1. (10-10)-oriented LaIr surface (space group P63/mmc), 3.8 Å thick: r²SCAN mean distance to the nearest neighbour 2.878 Å, distance between the film's outermost nuclei 2.176 Å, shortest distance between two atoms 2.878 Å
2. Ba3Sr (space group P-6m2), (11-20) surface, 8.6 Å film: r²SCAN mean distance to the nearest neighbour 4.358 Å, distance between the film's outermost nuclei 7.329 Å, shortest distance between two atoms 4.283 Å
3. (010)-oriented InGa2PSb2 surface (space group Cm), 8.5 Å thick: HSE06 mean distance to the nearest neighbour 2.485 Å, distance between the film's outermost nuclei 7.215 Å, shortest distance between two atoms 2.319 Å
4. Ta3V2C5 (space group C2/m), (100) surface, 8.9 Å film: r²SCAN mean distance to the nearest neighbour 2.018 Å, distance between the film's outermost nuclei 7.611 Å, shortest distance between two atoms 1.909 Å